First-principles data

r2SCAN meta-GGA predicts that orthorhombic Cd₂PdCa (Pnma) has an average Bader volume per Ca atom of 14.9 Å³, an average Bader volume per Pd atom of 24.3 Å³ and an average Bader volume per Cd atom of 25.1 Å³. r2SCAN+U gives rhombohedral Cu₃CeRb₂F₁₂ (R-3m) an average Bader volume per Rb atom of 29.0 Å³, an average Bader volume per Ce atom of 15.9 Å³, an average Bader volume per Cu atom of 9.1 Å³ and an average Bader volume per F atom of 15.3 Å³.